Calculated properties

compound; space group; method; lattice thermal conductivity in its best direction at 300 K by the Boltzmann equation in r2SCAN [W/(m K)]
Ag2SiTe4Zn; No. 82; r²SCAN+rVV10; 1.15